PtAg5, (10-10) film, about 13 Å thick ({11-20} on the underlying hexagonal axes), with Au for the outermost Ag by PBEsol → mean nearest-neighbor separation 2.759 Å, distance between the outermost atomic planes 11.18 Å, nearest-neighbor distance between a substituted site and the rest of the film 2.709 Å
Mg3Ag4Al (R-3m), Zn substituting for Al, 1 in 4 by LDA → DOS near E_F (about ±0.4 eV) 0.264 states/eV per atom
Pd2Pt9Ru (P4/mmm, tetragonal), Au substituting for Pt (Au_Pt) (site 1 of 4), 1 of 18 replaced by r2SCAN → ΔE_sub 0.7 eV
MoNb3N4 (P-6m2, hexagonal), B substituting for N (B_N) (next to 6 Nb), 1 of 16 replaced by PBEsol → ΔE_sub 1.7 eV
potassium hexafluoroarsenate (KAsF6) (R-3m, rhombohedral), (11-20) surface plane, 3.7 Å thick film by PBEsol → EA 3.5 eV
Cu2WTi3 (P4/mmm, tetragonal), Pd substituting for Cu (Pd_Cu), 25% Pd doping by r2SCAN → DOS near E_F (about ±0.4 eV) 1.035 states/eV per atom
Bi2SnHg, thin film exposing the (11-20) face, t_film ≈ 9 Å, surface ∥ parent {110}_cubic, outermost Hg → Mg by HISS (remark: doubtful) → DOS near E_F (about ±0.2 eV) 0.451 states/eV per atom
Ni6Au2Sn7Pb5 (Pm) by HSE06 → calculated bandgap energy 0.0 eV
CuMgAs (11-20) surface (P63mc, hexagonal), 8.2 Å thick film by r2SCAN → EA 3.8 eV
Sb5Se8 (001) surface (F-43m, cubic), 11.7 Å thick film by r²SCAN+D4+SOC → DOS near E_F (about ±0.2 eV) 0.319 states/eV per atom
bismuth oxyselenide (Bi2O2Se) (I4/mmm, tetragonal), Ga substituting for Bi (Ga_Bi), 25% Ga doping by mTASK → calculated maximum bandgap in the neighbourhood of the Fermi energy 1.780 eV, calculated occupied-unoccupied gap 1.780 eV
ScLa3I4Br4 (Cm, monoclinic) by r²SCAN+D3(BJ)-ATM → volume per atom 37 A^3/atom